Calculated properties

According to DD-RSH-CAM, Ge on Mg's site in MgZnSe2 [P-4m2] (an ordered alloy) (remark: a further charge may be stable) has a max. stable charge state q of 2 e and a lowest thermodynamically stable charge state of 0.00 e. According to DD-RSH-CAM, the Ta_i defect in zinc-blende ZnS (remark: a lower state may be missing; a charge may not be stable; a further charge may be stable; this method missed its lab check) has a max. stable charge state q of 5 e. According to HSE06, the Au_B defect in cubic boron arsenide [F-43m, No. 216] has a max. stable charge state q of 1 e. According to r²SCAN with HSE06 band edges, the Na_i defect in ordered Ga0.75Al0.25P [P-43m, No. 215] (an ordered alloy) (remark: a lower state may be missing) has a max. stable charge state q of 1 e and a lowest thermodynamically stable charge state of 0.00 e. At the HSE06 level, Rh on Mg's site in Mg3CdTe4 [P-43m] (an ordered alloy) shows a max. stable charge state q of 1 e and a lowest thermodynamically stable charge state of -1 e. According to HSE06, interstitial B in InAl3As4 [P-43m] (an ordered alloy) (remark: a charge may not be stable; a lower state may be missing; a further charge may be stable; this method missed its lab check) has a max. stable charge state q of 3 e.